Computed values

crystal, space group, system, method, remark, result
tetragonal Ti2Rh9Cu, P4/mmm, "neutral hydrogen interstitial defect (H_i), supercell size: 48 atoms, reference: pure elements", HSE06, doubtful: it includes the strain energy of another functional's geometry, defect formation energy -0.25 eV
triclinic Pb7S2Se2Te3 (110) surface, P-1, 8.5 Å thick film, HSE06, -, calculated band gap 1.39 eV
FrKCl2, R-3m, "neutral K interstitial, 28-atom cell", HSE06, -, calculated widest gap near the Fermi level 5.455 eV; calculated gap between filled and empty levels 0.000 eV
tetragonal Rb3O4F (100) surface, I4/mmm, 10.1 Å thick film, HSE12s, -, density of states within about 0.2 eV of the Fermi level 0.709 states/eV per atom
rhombohedral GaAl6P4As3, R3m, "neutral aluminum antisite on the arsenic site (AlAs) (site 1 of 3), supercell size: 42 atoms, reference: pure elements", LDA, doubtful: it includes the strain energy of another functional's geometry, defect formation energy 3.61 eV
tetragonal Fe4Co3Pd, I4/mmm, "rhodium on the cobalt site (RhCo) (next to 4 Co and 8 Fe), 1 in every 12 substituted", LDA, doubtful: it includes the strain energy of another functional's geometry, substitution energy 0.31 eV
cubic Sc5CuS8, F-43m, "neutral scandium vacancy (VSc) (4-fold site), 28-atom host supercell", r²SCAN, -, mean outward shift of the defect site's first shell of neighbours -0.009 Å; largest shift of a host atom 0.145 Å
rhombohedral NiB2VO6, R-3, "chromium on the nickel site (Cr_Ni), 1 in every 4 substituted", HSE12s, not the ground state, net spin moment of the cell 14 μB; largest spin moment on one atom 2.671 μB
triclinic Mo2O2I7Cl, P1, -, PET-MAD-S 1.6 (machine-learned potential), doubtful: it includes the strain energy of another functional's geometry, energy of mixing from MoOCl4 and MoOI4 in the I4 structure 3.446 meV/atom
cubic ordered Cs0.25K0.75Au, Im-3m, -, PET-OMAD-S+D3(BJ) (machine-learned potential), -, volume 28.0 Å³ per atom
hexagonal Rh3Cu (11-20) surface, P-6m2, 6.7 Å thick film, r²SCAN, -, surface energy 2.38 J/m²
tetragonal Ca4AgAu3Pb8, I-42m, -, LDA, doubtful: it includes the strain energy of another functional's geometry, energy of mixing from CaAgPb2 and CaAuPb2 in the P4/nmm structure -1.352 meV/atom
orthorhombic AuAg3 (001) surface, Cmcm, 7.1 Å thick film, r²SCAN, -, calculated band gap 0.00 eV
tetragonal Be12Au, I4/mmm, "cadmium on the gold site (CdAu), 1 in every 4 substituted", HSE06, -, substitution energy 1.40 eV
monoclinic MgLa2Pt2Al3 (010) surface, Cm, 4.3 Å thick film, r²SCAN, -, density of states within about 0.2 eV of the Fermi level 0.760 states/eV per atom
tetragonal Be2Zn3SSe4, I-4m2, "arsenic on the sulfur site (AsS), 1 in every 5 substituted", HISS, -, calculated widest gap near the Fermi level 1.830 eV; calculated gap between filled and empty levels 1.220 eV; net spin moment of the cell 1 μB; largest spin moment on one atom 0.331 μB